Compound & Symmetry & System & Functional & E$_{vac}$ − E$_{F}$ [eV] \\
\hline
Sb$_{7}$Te(001) surface & #12 & - & r2SCAN+rVV10 & 4.59 \\
GaNiCa(001) surface & #129 & without spin polarization & r2SCAN & 2.23 \\
Al$_{6}$IrRu$_{2}$Li$_{3}$(10$\bar{1}$4) surface & #164 & - & r2SCAN & 4.04 \\
molybdenum iron boride (Mo$_{2}$FeB$_{2}$) & #127 & (201) slab & r2SCAN & 4.77 \\
Ta$_{8}$Zr$_{3}$C$_{7}$(10$\bar{1}$6) surface & #164 & - & r2SCAN & 4.14 \\
HfMn6Sn6 & P6/mmm & (10-11) surface & r2SCAN & 4.40 \\
tetragonal Ce2BiO6 & I4/mmm & (103) slab & r2SCAN+rVV10 & 5.94 \\
Ti2Al5Ge & Cmmm & (001) surface & r2SCAN & 4.10 \\
AlNi$_{2}$Si(10$\bar{1}$3) surface & #194 & without spin polarization & r2SCAN & 4.77 \\
AlTiHf$_{2}$(100) surface & #139 & - & r2SCAN & 3.87 \\
PtBaGe(210) surface & #198 & - & r2SCAN & 3.08 \\
Ca3ZnO & Pm-3m & (211) surface & r2SCAN & 2.79 \\
Pd$_{7}$B$_{4}$(100) surface & #14 & - & r2SCAN & 4.82 \\
nevskite (bismuth monoselenide) & - & (0001) slab & r2SCAN+D4 & 4.86 \\
Be$_{3}$Ir$_{4}$V(001) surface & #59 & - & r2SCAN & 5.23 \\
Re$_{2}$V(116) surface & #139 & - & r2SCAN & 4.44 \\
Al$_{3}$Co(111) surface & #12 & without spin polarization & r2SCAN & 4.21 \\
ThSc$_{2}$RbTe$_{2}$(001) surface & #123 & - & r2SCAN & 2.13 \\
Mn3Os2Ir4 & I4/mmm & (109) surface & r2SCAN & 5.09 \\
Ru$_{6}$WTi$_{7}$(14$\bar{5}$0) surface & #148 & - & r2SCAN & 4.50 \\
Os$_{3}$Ru$_{2}$V(10$\bar{1}$3) surface & #189 & - & r2SCAN & 4.52 \\
Hf$_{3}$N(0001) surface & #182 & - & r2SCAN & 4.50 \\
Zr4SnC3 & P63/mmc & (10-12) surface & PBEsol & 3.46 \\
Zr$_{2}$ScC$_{2}$N(001) surface & #71 & - & r2SCAN & 3.75 \\
AlAuY$_{2}$(331) surface & #225 & - & r2SCAN & 3.42 \\
Al$_{8}$Fe$_{3}$(201) surface & #15 & - & r2SCAN & 4.42 \\
NbAsS2 & P-3m1 & (0001) surface & r2SCAN & 6.17 \\
Co9Ga8Sb2 & P-1 & (10-1) surface & r2SCAN & 4.57 \\
antiperovskite GaNi$_{3}$N(110) surface & - & without spin polarization & r2SCAN & 4.75 \\
ZnZrGe(101) surface & #62 & - & r2SCAN & 4.67 \\
NiPr$_{3}$Te(001) surface & #11 & without spin polarization & r2SCAN+rVV10 & 2.57 \\
Os$_{4}$Ta$_{3}$Li(112) surface & #139 & - & r2SCAN & 4.12 \\